| compound | symmetry | case | functional | result |
|---|---|---|---|---|
| triclinic C₂₈H₁₆Cu₂FeN₁₂ | P1̄ | O_N center, Wyck. 2i, x/a = 0.2, y/b = 0.79, z/c = 0.02 | r2SCAN+rVV10 with HSE06 band edges | unpaired electron count at charge +1 0.00; unpaired electron count at charge 0 1 |
| Ti6InSn | Amm2 | (001) surface, ending in In over Ti | r2SCAN | electron work function 4.47 eV |